First-principles data

* Mn5Si3-type Zr5Si3, Ca_Zr (15-fold site), substituted fraction x = 1/20: HSE06 DOS near EF (about ±0.4 eV) 0.368 states/eV per atom
* hexagonal SrZn5 (space group P6/mmm): r2SCAN DOS near EF (about ±0.4 eV) 0.358 states/eV per atom
* monoclinic V2Sn2S5Se3 (space group Pm): r2SCAN+D3(BJ) DOS near EF (about ±0.4 eV) 0.433 states/eV per atom, spin polarization around the Fermi energy 67.04 %, maximum atom-resolved spin moment 1.303 μB
* orthorhombic ZrSb (space group Cmcm), H_i⁰, supercell of 36 atoms: HSEsol DOS near EF (about ±0.4 eV) 0.418 states/eV per atom
* tetragonal Ag6ZnGa (space group P4/mmm), Zn_i⁰, supercell of 32 atoms: SOGGA DOS near EF (about ±0.4 eV) 0.285 states/eV per atom
* Nb5Si3 (space group Fmmm), Pb substituting for Nb (4-fold site), 1 in 20: PBEsol DOS near EF (about ±0.4 eV) 0.464 states/eV per atom
* rhombohedral Y8Sb3PTe4 (space group R-3m), V_Sb⁰, supercell of 32 atoms: SOGGA DOS near EF (about ±0.4 eV) 0.456 states/eV per atom
* tetragonal ScZrTe (space group P4/nmm), Hf_Sc, substituted fraction x = 1/8: r2SCAN+SOC DOS near EF (about ±0.4 eV) 0.643 states/eV per atom
* tetragonal Ba2Pd4ZnAs3 (space group P-4m2), Au_Pd (site 2 of 3), substituted fraction x = 1/16: r2SCAN-L DOS near EF (about ±0.4 eV) 0.486 states/eV per atom
* monoclinic MoAl4 (space group Cm), Bi_Mo (11-fold site), substituted fraction x = 1/6: r2SCAN DOS near EF (about ±0.4 eV) 0.299 states/eV per atom
* tetragonal TaNb6 (space group I4/mmm), V_Ta⁰, supercell of 35 atoms: HISS DOS near EF (about ±0.4 eV) 1.089 states/eV per atom
* 1T-HfTe2, S_Te, substituted fraction x = 1/18: HSE12s DOS near EF (about ±0.4 eV) 0.116 states/eV per atom
* trigonal SnSi3 (space group P3m1), V_Si⁰ (site 4 of 9), supercell of 36 atoms: PBEsol DOS near EF (about ±0.4 eV) 0.206 states/eV per atom
* tetragonal Ti2Ta3NbMn6 (space group I4mm): PBEsol DOS near EF (about ±0.4 eV) 0.677 states/eV per atom, spin polarization around the Fermi energy -8.57 %, energy relative to the composition-weighted average of TiNb2Mn3 and TiTa2Mn3 in their P4/mmm forms 0.239 meV per atom
* hexagonal Sr2AgPdAu8 (space group P-6m2): r2SCAN (remark: doubtful) DOS near EF (about ±0.4 eV) 0.299 states/eV per atom
* tetragonal La2Pt4Al3Sn (space group P-4m2), La_Al⁰ (4-fold site), supercell of 30 atoms: BEEF-vdW DOS near EF (about ±0.4 eV) 0.602 states/eV per atom
* tetragonal TaWN (space group P4/nmm): r2SCAN DOS near EF (about ±0.4 eV) 0.223 states/eV per atom
* NbO-type MoN, F_N, substituted fraction x = 1/12: r2SCAN DOS near EF (about ±0.4 eV) 0.387 states/eV per atom
* NbV2W9 (space group Immm): HSEsol (remark: doubtful: the average over energy may be far from the value at the Fermi level itself, and can even change the other way) DOS near EF (about ±0.4 eV) 0.342 states/eV per atom
* rhombohedral Pt3GaO8 (space group R-3m): optB88-vdW DOS near EF (about ±0.4 eV) 0.596 states/eV per atom
* hexagonal Mg3Pt3Al2 (space group P6_3/mcm), Cd_Al, substituted fraction x = 1/8: SCAN DOS near EF (about ±0.4 eV) 0.363 states/eV per atom
* SrPt2B (space group P3212): mBEEF DOS near EF (about ±0.4 eV) 0.348 states/eV per atom
* rhombohedral PtNi3GeSi3 (space group R3): HSEsol (remark: doubtful: the average over energy may be far from the value at the Fermi level itself, and can even change the other way) DOS near EF (about ±0.4 eV) 0.264 states/eV per atom
* cubic BaNbO3, Zn_Nb, substituted fraction x = 1/8: r2SCAN+D3(BJ)-ATM (remark: doubtful) DOS near EF (about ±0.4 eV) 0.282 states/eV per atom